With r2SCAN meta-GGA, we obtain for Ta5Ru in P4/mmm, #123 an absorption cross section per unit volume of a small sphere in water from 400 to 700 nm of 13 μm²/μm³ and an absorption cross section per unit volume of a small sphere in water from 700 to 1350 nm of 4.2 μm²/μm³.

Calculations on V(PO4)(OH) in P-1 with r2SCAN+U shifted to the HSE06 gap yield a direct absorption onset at α = 1 μm⁻¹ of 2.81 eV, a calculated absorption onset relative to the band gap of 0.18 eV, a direct absorption onset at α = 10 μm⁻¹ of 3.95 eV, an α_direct at λ = 589 nm of 0.00 per μm and a η_max of an ideal 0.5 μm thick solar cell (direct transitions only) of 6.1 %.